- Ge(100)-p(2×2) (clean, buckled dimers), Cl atom (in Cl5Si2; bonded to Si; Cl-Si 2.08 Å) of reacted Si2Cl6 (split into Cl5Si2 (on Ge) and Cl (on Ge)), coverage 0.78 per nm²: r2SCAN+rVV10 (remark: other products may be lower) height h above the top non-H atom of the adsorbate-free slab 1.7 Å
- hydroxylated α-Al2O3(0001), with 15.3 bridging OH per nm², C atom (in a molecule with no bond to the surface; bonded to 4 C; C-C 1.53 to 1.54 Å) of intact adsorbed 2,2,6,6-tetramethyl-3,5-heptanedione (enol), coverage 0.73 per nm²: r2SCAN+rVV10 height h above the top non-H atom of the adsorbate-free slab 3.8 Å
- clean Al(111) surface, O atom (bonded to C and Si; O-C 1.47 Å, O-Si 1.66 Å) of intact adsorbed Si(OEt)4, coverage 0.91 per nm²: r2SCAN+rVV10 height h above the top non-H atom of the adsorbate-free slab 2.5 Å
- hydroxyl-covered monoclinic HfO$_2$($\bar{1}$11) with OH densities of 2.3 nm⁻² (terminal) and 2.3 nm⁻² (bridging), Cl atom (bonded to Nb, and to Hf of the surface; Cl-Nb 2.58 Å, Cl-surface Hf 2.81 Å) of intact adsorbed NbCl5, coverage 0.76 per nm²: r2SCAN+rVV10 (remark: a bond of the surface opens) height h above the top non-H atom of the adsorbate-free slab 0.7 Å
- adsorbate-free β-Si$_3$N$_4$(0001), Cl atom (bonded to Ta, and to Si of the surface; Cl-Ta 2.45 Å, Cl-surface Si 2.24 Å; one of 2 alike) of intact adsorbed TaCl5, coverage 0.67 per nm²: r2SCAN+rVV10 (remark: the surface is metastable, as it has a lower form; partly dissociated, with a bond stretched by over 18%) height h above the top non-H atom of the adsorbate-free slab 1.6 Å
- bixbyite (Ia-3) In$_2$O$_3$ with a hydroxylated (111) face carrying bridging OH at an areal density of 3.4 nm⁻², F atom (in F5W; bonded to W; F-W 1.89 Å) of the adsorbed product of the step O-H* + WF6 → O-WF5* + HF, coverage 0.56 per nm²: r2SCAN+rVV10 (remark: the product may have lower forms) height h above the top non-H atom of the adsorbate-free slab 2.7 Å
- hydroxylated monoclinic ZrO$_2$ ($\bar{1}$11) facet with 4.5 μ-OH groups per nm², Zr atom (in C9H17N2O3Zr; bonded to 2 N and 5 C, and to 2 O of the surface) of the adsorbed product of the step O-Zr(C5H5)(NMe2)2* + O3 → O-Zr(C5H5)(NMe2)(NMeCH2-OOOH)* (earlier: ZrCp(NMe2)3 binds at O-H and loses NMe2 as HNMe2), coverage 0.75 per nm²: r2SCAN+rVV10 (remark: the product may have lower forms) height h above the top non-H atom of the adsorbate-free slab 1.2 Å
- clean Pt(111) surface, Mo atom (bonded to 2 O and 2 Cl, and to 2 Pt of the surface) of intact adsorbed MoO2Cl2, coverage 0.94 per nm²: r2SCAN+rVV10 (remark: partly dissociated, with a bond stretched by over 18%) height h above the top non-H atom of the adsorbate-free slab 2.3 Å
- (2×2)-O/Ru(0001) (0.25 ML, hcp hollow), Ru atom (bonded to H and 5 C, and to O and 3 Ru of the surface) of intact adsorbed (benzene)(1,3-cyclohexadiene)ruthenium, coverage 0.99 per nm²: r2SCAN+rVV10 (remark: partly dissociated, with a bond stretched by over 18%; at best metastable, as a reacted form is lower) height h above the top non-H atom of the adsorbate-free slab 1.1 Å
- bare Co(0001), Hf atom (bonded to 10 C and 2 Cl, and to 2 Co of the surface) of intact adsorbed HfCp2Cl2, coverage 1.19 per nm²: r2SCAN+rVV10 height h above the top non-H atom of the adsorbate-free slab 2.9 Å
- distorted cubic TaN(100) without adsorbates, N atom (bonded to 2 C and Zr, and to Ta of the surface; N-C 1.47 Å, N-Zr 2.19 Å, N-surface Ta 2.31 Å) of intact adsorbed ZrCp(NMe2)3, coverage 0.65 per nm²: r2SCAN+rVV10 (remark: the thin slab distorts; the surface is metastable, as it has a lower form) height h above the top non-H atom of the adsorbate-free slab 1.7 Å